Calculated properties

collision-limit rate theory on ωB97M-V//ωB97X-D3(BJ) predicts that the reaction of CuCl with H2O2 to form Cu(OOH) and HCl in the gas phase (remark: this method missed its lab check on rates; no saddle was found, and the real rate may be far lower) has a log₁₀ of an upper limit to the reaction efficiency per collision at 100 °C in the high-pressure limit of -16.0, a log₁₀ of an upper limit to the reaction efficiency per collision at 200 °C in the high-pressure limit of -12.5, a log₁₀ of an upper limit to the reaction efficiency per collision at 300 °C in the high-pressure limit of -10.2 and a log₁₀ of an upper limit to the reaction efficiency per collision at 400 °C in the high-pressure limit of -8.6.

HSE06 on r²SCAN+rVV10 geometries predicts that monoclinic (P21/c) Hf0.5Zr0.5O2 with La on 12.5% of the cation sites and F on 6.25% of the anion sites (stress-free, one quasi-random Hf14Zr14La4O60F4 cell) (remark: not checked against measurements) has a relative energy (polar Pca2_1 phase = 0) of -43.5 meV per formula unit.

HSE06 on r²SCAN geometries gives an O atom (bonded to 1 Ga and 3 Zn at 1.83 to 2.08 Å) in a-InGaZnO4 (cooling rate 270 K/ps) (pristine, quenched model 3) (remark: such values missed their lab check; a learned potential made the glass) a C_Q(¹⁷O) of -1.89 MHz.

PBE0-D3(BJ)//ωB97X-D3(BJ) gives the gas-phase complex formed between MoOF4 and cyclic NHSiH2NHSiH2 before they react to yield MoO(NHSiH2NHSiH2F)F3 (singlet; second reactant: a molecular model of a silazane ring of two Si; surface modeled: silicon nitride) (remark: not checked against measurements; a structure keeps a stray imaginary mode) an enthalpy relative to the separated reactants at 298 K of -74.7 kJ/mol.

HSE06 (relaxed in HSE06) + transition-state theory with r²SCAN prefactors predicts that interstitial hydrogen in amorphous indium gallium zinc oxide (In:Ga:Zn = 1:1:4) (averaged over samples) (remark: a learned potential made the glass; the activation energy is too high, to judge by measurements) has a base-10 logarithm of the defect diffusivity in cm²/s at 100 °C in the +1 charge state of -17.0, a base-10 logarithm of the defect diffusivity in cm²/s at 200 °C in the +1 charge state of -13.6, a base-10 logarithm of the defect diffusivity in cm²/s at 300 °C in the +1 charge state of -11.4 and a base-10 logarithm of the defect diffusivity in cm²/s at 400 °C in the +1 charge state of -9.9.

harmonic transition-state theory on r²SCAN+rVV10//rev-vdW-DF2 gives SiFI3(ads) → SiFI2(ads) + I(ads) on Ni-terminated δ-Ni2Si(100) (axes b < a < c) (remark: the same calculation in rev-vdW-DF2 missed its lab check on barriers) a log10(kf/s⁻¹) at 200 °C of 10.2, a log10(kf/s⁻¹) at 300 °C of 10.8, a log10(kf/s⁻¹) at 400 °C of 11.1, a log10(k_rev/s⁻¹) at 300 °C, per site at unit coverages of -9.3 and a log10 of the reactive sticking coefficient at 300 °C of 0.0.

scalar-relativistic r²SCAN gives a neutral F atom interacting with a neutral Te atom in vacuum (ΔE = E_pair − ΣE_atom, lowest electronic state identified) (remark: not checked against measurements) an interaction energy at a separation of 1.1 Å of 43.28 eV, an interaction energy at a separation of 1.2 Å of 23.81 eV, an interaction energy at a separation of 1.3 Å of 12.00 eV, an interaction energy at a separation of 1.4 Å of 4.924 eV, an interaction energy at a separation of 1.5 Å of 0.761 eV and an interaction energy at a separation of 1.6 Å of -1.613 eV.

LDA predicts that P42/nmc-phase HfO2 whose cation sites are 3.12% Mg and whose O sites are 1.56% vacant, the vacancies compensating the dopant (Hf31MgO63 SQS supercell, one configuration, matched to the polar phase's (001) plane at 0% biaxial strain, own lowest-energy orientation) (remark: not checked against measurements; the tetragonal cell is distorted, and is tetragonal only on average) has a theoretical band-gap energy (counting any defect levels) of 4.23 eV.

DLPNO-CCSD(T)/CBS//B3LYP-D4 plus ωB97M-V/SMD solvation predicts that the aqueous cleavage of the Si-Si bond of SiH2F-SiH3 (a cluster model of silicon) by HF2⁻ (3 further explicit waters, etchant at 1 mol/L, associative path) (remark: this method missed its lab check; in ωB97M-V/SMD it lies below a neighboring minimum, so is no barrier from that side) has a Gibbs free energy change from the separate reactants to transition state 3 (forming the Si–F bond and transferring H) at 25 °C of 67.2 kJ/mol and a relative Gibbs energy of TS4 (2 H transfers, 25 °C, separated reactants taken as zero) of 49.1 kJ/mol.

RPBE gives a single copper adatom on the (0001) surface of cobalt with quarter-monolayer sulfur coverage (remark: the same calculation in r2SCAN+rVV10 missed its lab check on metal adatoms; the added element's arrangement is assumed) an Eb of the adatom relative to the free atom (negative = bound) of -2.713 eV.

r²SCAN+rVV10 gives hydrogen atom bound to the bare copper(100) surface (coverage of 0.99 nm⁻²) a deformation energy of the substrate of 0.03 eV, an interaction energy of the deformed adsorbate and surface of -2.68 eV, a nonlocal vdW term of the adsorption energy of -0.04 eV, a change in vibrational zero-point energy (ZPE) due to adsorption of 0.11 eV and a highest normal-mode wavenumber of the adsorbate in the harmonic approximation of 734 cm⁻¹.

r²SCAN+rVV10 gives the band of the rock of CH3 bonded to Si (mixed with the antisymmetric Si-C stretch of CH3 bonded to Si; the 3rd highest in wavenumber of 3 such; 2 modes per cell) at the reacting site after the step O-H* + SiMe3(NMe2) → O-SiMe3* + HNMe2 on hydroxylated MgO(111), with 13.1 bridging OH per nm² (0.9 nm² cell) (remark: such values missed their lab check in r2SCAN+rVV10; the product may have lower forms) an intensity-weighted ⟨ν̃_harm⟩ of 651 cm⁻¹ and a harmonic frequency with H replaced by D of 511 cm⁻¹.

ωB97X-D3(BJ) gives gaseous LuMe3⁻ (doublet, anion of: trimethyllutetium) a ZPE of 2.685 eV.

r²SCAN ΔSCF on r²SCAN+rVV10 geometries predicts that a C atom (in C9H17HfN2O3; bonded to 2 H, N and O) of the adsorbed product of the step O-Hf(C5H5)(NMe2)2* + O3 → O-Hf(C5H5)(NMe2)(NMeCH2-OOOH)* (earlier: HfCp(NMe2)3 binds at O-H and loses NMe2 as HNMe2) on α-cristobalite SiO2 (101) with silanol number αOH = 4.9 nm⁻² (single silanols) (surface coverage 0.61 nm⁻²) (remark: its lab check passed, but had no case like this; the product may have lower forms) has an EB(C 1s) (adsorbate-free surface E_vac = 0, calibrated to one experimental line) of 292.73 eV.

optB88-vdW//rev-vdW-DF2 predicts that AlI* + H* → Al* + HI* on the Mo(321) surface (remark: this method puts whole depositions too far uphill) has an energy of reaction with all species adsorbed separately of 2.12 eV.

HSE06-D3(BJ)//r²SCAN+rVV10 predicts that the reaction GeH4 → GeH3* + H* (opening one of the surface's Si-Ge bonds) on Si0.5Ge0.5(100)-(2×1), with one H on each dimer atom (1.22 nm² cell) (remark: r2SCAN+rVV10 missed its lab check on barriers; one random arrangement of the alloy) has a reaction barrier from the adsorbed state of 2.13 eV and a TS energy relative to separated reactants of 1.81 eV.

r²SCAN+rVV10 gives a Ru atom (bonded to 8 C) of intact adsorbed RuCpEt(CO)2 on 0.25 ML O(hcp)/Ru(0001)-(2×2) (surface coverage 0.99 nm⁻²) (remark: at best metastable, as a reacted form is lower) a min. Ru-C bond distance of 1.96 Å, a largest bond length d(Ru–C) of 2.38 Å and a vertical distance above the highest heavy atom of the adsorbate-free surface of 1.4 Å.

ωB97X-D3(BJ) gives the formation of Al(SiCl3)(CH3)2 from Al(CH3)2Cl and SiCl2 via gas-phase insertion a bond length r(Al–Cl) (reactant 1, reacting bond) of 2.11 Å, an Al-Cl Mayer BO (reacting bond, reactant 1) of 1.14 and a first reactant's Hirshfeld charge on aluminum of 0.58 e.

r²SCAN-D4//ωB97X-D3(BJ) predicts that the gas-phase dissociative electron attachment e⁻ + As(NMe2)2 → As(NMe2)⁻ + NMe2 (remark: not checked against measurements) has a thermochemical onset at 0 K of 1.36 eV.

B3LYP-D4/C-PCM with 12 explicit outer waters gives the uncharged aqueous species [NbO(NH2OH)(OH)3(H2O)] (octahedral, singlet, ligand bound by 1 O on N, protonated at amine N; ligand, in any protonation state: hydroxylamine) a mean bond length from Nb to the ligand's O on N of 2.189 Å, a mean Nb–oxo bond distance of 1.764 Å, a d_avg(Nb–OH) of 1.979 Å, an average Nb–Ow bond distance of 2.381 Å, a number of hydrogen bonds donated to outer-sphere water molecules of 5 and a number of solute–outer water hydrogen bonds with the solute as acceptor of 6.

HSE06 on r²SCAN geometries gives an O atom (bonded to 2 In, 1 Ga and 1 Zn at 1.85 to 2.41 Å) in non-crystalline In–Ga–Zn oxide with [In]:[Ga]:[Zn] = 1:3:2 (pristine, quenched model 5) (remark: such values missed their lab check; a learned potential made the glass) a C_Q(¹⁷O) of 2.80 MHz.

ωB97M-V without VV10//ωB97X-D3(BJ) gives gaseous RuH2F (name: fluorodihydridoruthenium) (remark: a species has a lower, rearranged form) a dipole moment of 3.18 D.

PBEsol predicts that rutile TiO2 with 2 Ti replaced by Al and 1 oxygen vacancy in a supercell of 8 formula units (lowest arrangement found, (110) film strained 50% of the way to the lattice of SnO2, space group P1, the ideal rutile cell's axes a ≤ b) (remark: not checked against measurements; functionals disagree on whether it's polar; the cell is polar, so this may be a frozen ferroelectric's response; its symmetry isn't settled; undoped rutile TiO2 comes out much too soft; includes local shifts around the defects) has a polarization estimated from nominal ionic charges of 23.9 μC/cm².

DD-r²SCAN predicts that Hg on Si's site in 4H-SiC (space group P63mc) (in its lowest form at each charge) (remark: not checked against measurements) has a relaxation volume ΔV_rel of the -1 charge state, Fermi energy at the valence band edge of 11.6 Å^3, a relaxation volume at charge -1, Fermi level at the bottom of the conduction band of 11.1 Å^3, a change in formation energy per unit tensile biaxial strain in the (001) plane for charge state -1 with the Fermi level at the valence band maximum of -244 meV/%, a dE_f/dε for uniaxial stress ∥ [100] (ε > 0 in tension, q = -1, EF = E_VBM, min. over orientations) of -138 meV/% and a max. dE_f/dε over orientations (uniaxial stress ∥ [100], tensile ε > 0, q = -1, EF = E_VBM) of -77 meV/%.